Calculated properties

oxygen interstitial (O_i) in a-In-Ga-Zn-O with In:Ga:Zn = 2:1:3, at a site where it rests at charge 0 as a peroxide ion, with O bonded to Zn at 1.95 Å, Zn at 2.13 Å, In at 2.24 Å, and O bonded to Zn at 2.02 Å, Ga at 2.16 Å, Zn at 2.47 Å, Fermi level at the conduction band minimum, against ½O2
functional: HISS
remark: a learned potential made the glass; not checked against measurements, and a related check on crystals missed; a single hole may be bound too weakly; one site in one model; a lower form of another sort isn't counted
defect formation energy, q = -1: 0.56 eV

HF-mediated Si–N bond breaking with H3O⁺ participation in the Si(NH2)F2-NH2 cluster model of SiN_x in aqueous media, 3 additional explicit water molecules, 1 M preassociated etchant, associative pathway
functional: ωB97M-V/SMD//B3LYP-D4
remark: this method missed its lab check; ωB97M-V's Si-N barriers are far below those from measured etch rates
electronic part (gas phase) of the Gibbs activation barrier at 25 °C: 104.2 kJ mol⁻¹
solvation part of ΔG_act (continuum model, T = 25 °C): -24.0 kJ mol⁻¹
contribution of the zero-point energy change to the free energy of activation at 25 °C: -5.5 kJ mol⁻¹
ΔH_therm contribution to ΔG‡(25 °C): -1.7 kJ mol⁻¹
ΔG‡ − ΔH‡ at 25 °C (entropic term, −TΔS‡): 3.1 kJ mol⁻¹